First-principles data

| crystal | symmetry | system | method | remark | result |
|---|---|---|---|---|---|
| CaPtIn5 | P4/mmm | - | HSEsol | - | DOS near E_F (about ±0.4 eV) 0.285 states/eV per atom |
| YAl | - | (001) film, about 11 Å thick | DFT-PBEsol | - | E_vac − E_F 3.5 eV |
| Cr1 Cu2 Ni9 | P4/mmm | neutral antisite Cu on the Ni sublattice (site 1 of 4), pure-element reservoirs, 48-atom supercell | MACE-MPA-0 (machine-learned potential) | - | E_form 0.4 eV |
| Ba1 Ga2 Ge1 In1 | C2 | - | DFT-PBEsol | - | min. optical phonon freq. at Γ (imag. as negative) 62.08 1/cm |
| magnesium cyanamide(11-20) surface | P63/mmc | 8.1 Å thick | r²SCAN+rVV10 | - | ionisation energy 5.3 eV |
| Bi5 Sb7(010) surface | Cm | 13.2 Å thick | PBEsol+D3(BJ) | doubtful: the cells may differ in a second way, such as a distortion that only some of them made, so their differences needn't come from the stated change | E_vac − E_CBM 4.3 eV |
| Al2 Si1 Te1(110) surface | I-42d | 6.3 Å thick | hybrid DFT (HSE06) | - | ionisation energy 5.4 eV |
| Cu1 Sc1 Y1 | P31m | neutral Sc vacancy, pure-element reservoirs, 27-atom supercell | hybrid DFT (HSE06) | doubtful: it includes the strain energy of another functional's geometry | E_form 1.7 eV |
| Cd1 Pb1 Se2 Sn2 Te2 | Pmmm | - | DFT (LDA) | doubtful: it includes the strain energy of another functional's geometry | PbCdSn2Se4–PbCdSn2Te4 mixing energy (Pmmm endmembers as reference) 41.95 meV per atom |
| K2CdSbH | P21/m | (100) surface, 14.1 Å film | hybrid DFT (HSE06) | - | theoretical min. direct gap 1.281 eV |
| ordered Zr0.5Ti0.5NbN2 | P3m1 | - | DFT (r2SCAN) | - | DOS near E_F (about ±0.2 eV) 0.331 states/eV per atom |
| Be1 Se4 Zn3 | R3m | Sb substitutional on Se (site 4 of 4), site fraction 1/16 | DFT (r2SCAN) | doubtful: the moment doesn't fit the electron count, so bands are partly filled on this k-mesh | theoretical width of the largest electronic gap close to E_F 1.262 eV; theoretical E_LUMO − E_HOMO 0.000 eV |
| Ir1 Mn3 | Pm-3m | - | PBEsol+SOC | doubtful | net spin moment 0.3 μB per atom |
| Ru4 Sc1 Zr5 | P4/mmm | - | DFT (r2SCAN) | - | unit-cell edge length a 3.270 Å; cell length c 17.29 Å |
| CdHg4Zn2Te7 | Imm2 | Se substituting for Te (site 3 of 7), 1 in 14 | HSE12s | - | theoretical width of the largest electronic gap close to E_F 0.623 eV; theoretical E_LUMO − E_HOMO 0.623 eV |
| Mo9Pt2Ag | P2/m | Nb substituting for Mo (site 2 of 4), 1 in 18 | DFT (r2SCAN) | - | DOS near E_F (about ±0.4 eV) 0.773 states/eV per atom |